First-principles data

the magnesium rhodium germanide Mg2Rh3Ge2 in R3m was studied in r²SCAN, where its cell volume per atom equals 15.4 Å³/atom.

intermetallic Sr2Ag4AlSn3 in P-4m2 was studied in r²SCAN, where its cell volume per atom equals 24.4 Å³/atom.

Within r2SCAN+rVV10, Y3In3TiTe8 in R-3m is found to have a cell volume per atom of 33.1 Å³/atom.

Within r²SCAN, the rhodium platinum germanide Rh3PtGe4 in Pm is found to have a cell volume per atom of 15.4 Å³/atom.